DFT results

ωB97M-V/SMD//B3LYP-D4 gives aqueous-phase scission of the silicon–oxygen bond in Si(OH)F2-OSiH3 (a molecular model for SiO2) by H3PO4 (4 further explicit waters, etchant at 1 mol/L, associative path) (remark: this method missed its lab check) a free energy of the pre-reaction complex with respect to the isolated reactants at 25 °C of 13.9 kJ/mol, a first transition-state free energy referenced to the reactants at infinite separation (silicon–oxygen bond formation, 25 °C) of 29.9 kJ/mol, a G_rel of the 1st intermediate (adduct, T = 25 °C, referenced to separated reactants) of 15.5 kJ/mol, a ΔG(IM2) relative to isolated reactants (adduct, T = 25 °C) of 40.1 kJ/mol, a relative Gibbs energy of TS3 (Si-O scission, 25 °C, separated reactants = 0) of 48.0 kJ/mol and a Gibbs free energy of the product complex relative to the separated reactants at 25 °C of 38.4 kJ/mol.
r²SCAN-D4/SMD//B3LYP-D4 predicts that aqueous-phase scission of the zinc–tellurium bond in Zn(OH)(H2O)2-TeH (a molecular model for ZnTe) by HF (3 further explicit waters, etchant at 1 mol/L, a path on which the metal first binds the new group) (remark: this method missed its lab check; includes the metal's uptake of water; the metal may hold too few waters) has a free energy of the pre-reaction complex with respect to the isolated reactants at 25 °C of -39.9 kJ/mol, a first transition-state free energy referenced to the reactants at infinite separation (zinc–fluorine bond formation, 25 °C) of -14.4 kJ/mol, a Gibbs free energy of the intermediate (bond intact, new non-water ligand on the metal) relative to the separated reactants at 25 °C of -43.4 kJ/mol and a Gibbs free energy of the product complex relative to the separated reactants at 25 °C of -7.6 kJ/mol.
PBE0-D3(BJ)/SMD//B3LYP-D4 predicts that the aqueous oxidation of the Si-Si bond of SiH3-SiH3 (a cluster model of silicon) by HO2⁻ (no further explicit waters, etchant at 1 mol/L, multistep oxidation) (remark: this method missed its lab check; with so few waters the separated reactants lie too high, so the etchant seems too reactive) has a free energy of the pre-reaction complex with respect to the isolated reactants at 25 °C of 23.4 kJ/mol, a first transition-state free energy referenced to the reactants at infinite separation (silicon–oxygen bond formation, 25 °C) of 31.5 kJ/mol, an IM1 Gibbs energy minus the sum of the isolated reactant Gibbs energies (bond unbroken, T = 25 °C) of -9.8 kJ/mol, a ΔG of TS2 relative to the separated reactants (Si–O formation and Si–O cleavage, 25 °C) of 22.0 kJ/mol, a ΔG(IM2) relative to isolated reactants (adduct, T = 25 °C) of -10.3 kJ/mol and a Gibbs energy of the third transition state relative to the separated reactants (Si-O forms, Si-Si breaks and O-O breaks, 25 °C) of 5.2 kJ/mol.
PBE0-D3(BJ)/SMD//B3LYP-D4 predicts that the aqueous cleavage of the Si-Si bond of Si(OH)3-SiH2CH3 (a cluster model of carbon-doped silicon) by F⁻ (3 further explicit waters, etchant at 1 mol/L, associative path) (remark: this method missed its lab check) has a free energy of the pre-reaction complex with respect to the isolated reactants at 25 °C of 12.1 kJ/mol, a first transition-state free energy referenced to the reactants at infinite separation (silicon–fluorine bond formation, 25 °C) of 46.2 kJ/mol, a G_rel of the 1st intermediate (adduct, T = 25 °C, referenced to separated reactants) of 39.5 kJ/mol, a Gibbs free energy of TS2 (Si–Si bond cleavage) relative to the separated reactants at 25 °C of 78.0 kJ/mol, a ΔG(IM2) relative to isolated reactants (bond cleaved, new group on central atom, T = 25 °C) of 48.1 kJ/mol and a Gibbs free energy of the product complex relative to the separated reactants at 25 °C of -72.5 kJ/mol.
r²SCAN-D4/SMD//B3LYP-D4 predicts that the aqueous cleavage of the Si-O bond of Si(OH)2-O in the ring Si(OH)2O(SiH2O)2 (a cluster model of strained SiO2) by OH⁻ with N(CH3)4⁺ (3 further explicit waters, etchant at 1 mol/L, its parts already together, associative path) (remark: this method missed its lab check) has a free energy of the pre-reaction complex with respect to the isolated reactants at 25 °C of -27.9 kJ/mol, a G(TS1) − ΣG(isolated reactants) at 25 °C (Si–O bond formation and 2 H transfers) of 26.1 kJ/mol, a Gibbs free energy change for forming the intermediate adduct from the separated reactants at 25 °C of -8.8 kJ/mol, a Gibbs free energy change ΔG on going from the separated reactants to the second TS (Si–O scission) at 25 °C of 10.8 kJ/mol and a Gibbs free energy of the product complex relative to the separated reactants at 25 °C of -39.9 kJ/mol.
ωB97M-V/C-PCM//B3LYP-D4 predicts that Si-C bond breaking by H3PO4 in the water-solvated Si(OH)F2-CH3 cluster model of a low-permittivity organosilicate (3 further explicit waters, etchant at 1 mol/L, associative path) (remark: this method missed its lab check) has a free energy of the pre-reaction complex with respect to the isolated reactants at 25 °C of 16.0 kJ/mol, a first transition-state free energy referenced to the reactants at infinite separation (silicon–oxygen bond formation, 25 °C) of 40.9 kJ/mol, a Gibbs free energy change for forming the intermediate adduct from the separated reactants at 25 °C of 35.1 kJ/mol, a Gibbs free energy of TS2 (Si–C bond cleavage with 2 H transfers) relative to the separated reactants at 25 °C of 169.0 kJ/mol and a Gibbs free energy of the product complex relative to the separated reactants at 25 °C of -47.9 kJ/mol.
PBE0-D3(BJ)/SMD//B3LYP-D4 gives GeH2(OH)–SeGeH3 + H3O⁺(aq) (Ge–Se acid hydrolysis, GeSe cluster model) (3 further explicit waters, etchant at 1 mol/L, associative path) (remark: this method missed its lab check; probably too high, as the hydronium must stay beside the bond) a free energy of the pre-reaction complex with respect to the isolated reactants at 25 °C of 18.6 kJ/mol, a Gibbs free energy of TS1 relative to the separated reactants (4 H transfers) at 25 °C of 97.4 kJ/mol, an IM1 Gibbs energy minus the sum of the isolated reactant Gibbs energies (bond unbroken, T = 25 °C) of 92.3 kJ/mol, a ΔG(IM2) relative to isolated reactants (adduct, T = 25 °C) of 79.4 kJ/mol and a Gibbs free energy of the product complex relative to the separated reactants at 25 °C of 56.2 kJ/mol.
ωB97M-V/C-PCM//B3LYP-D4 gives Si-H bond oxidation by H2O2 with HF in aqueous solution, SiH(GeH3)2-H cluster model of SiGe (3 further explicit waters, etchant at 1 mol/L, its parts already together, multistep oxidation) (remark: this method missed its lab check) a free energy of the pre-reaction complex with respect to the isolated reactants at 25 °C of 40.2 kJ/mol, a ΔG_TS1 referenced to the separate reactants (Si–O bond making and H transfer, T = 25 °C) of 145.1 kJ/mol, a Gibbs free energy change for forming the intermediate adduct from the separated reactants at 25 °C of 118.4 kJ/mol, a Gibbs free energy of TS2 (H–O bond formation, Si–H and O–O bond cleavage) relative to the separated reactants at 25 °C of 145.6 kJ/mol and a Gibbs free energy of the product complex relative to the separated reactants at 25 °C of -387.0 kJ/mol.